DFT results

Compound, System, Method, Remark, Ti 2p3/2 binding energy shift relative to the substrate peak [eV], "Ti 2p3/2 CLS in the initial-state approximation, relative to the substrate peak [eV]", Relaxation contribution to the Ti 2p3/2 chemical shift with respect to the substrate peak [eV]
pristine C54 TiSi2(001), "surface Ti atom (bonded to 6 Si, and to 2 F of the adsorbate; level with the adsorbate-free surface's top heavy atom) beside intact adsorbed MoF6, adsorption density 0.64 nm⁻²", r²SCAN ΔSCF on r²SCAN+rVV10 geometries, "its lab check passed, but had no case like this; the thin slab distorts; the surface is metastable, as it has a lower form; partly dissociated, with a bond stretched by over 18%; at best metastable, as a reacted form is lower; a bond of the surface opens", 0.99, 1.37, -0.38
"bare, unpassivated (100) TiN", "surface Ti atom (bonded to 5 N, and to C of the adsorbate; level with the adsorbate-free surface's top heavy atom) beside intact adsorbed CO, adsorption density 0.86 nm⁻²", r²SCAN ΔSCF on r²SCAN+rVV10 geometries, "its lab check passed, but had no case like this", -0.15, -0.17, 0.02